Computed values

Task: estimate the PBEsol result for Ba₂SnBi₂ (#71).
Answer: near-Fermi-level density of states (DOS, window half-width ≈ 0.2 eV) 0.517 states/eV per atom, isotropic shear modulus μ (Hill approximation) 16.41 GPa, E_Hill 42.70 GPa, VRH Poisson's ratio 0.301, longitudinal acoustic velocity (polycrystalline average) 2.800 km s⁻¹ and shear sound speed (polycrystalline) 1.495 km s⁻¹

Task: estimate the PBEsol result for a (101̄0)-oriented surface of Sc₃CuZn₃Si₂ (#189) (slab thickness = 5.5 Å).
Answer: near-Fermi-level density of states (DOS, window half-width ≈ 0.2 eV) 0.608 states/eV per atom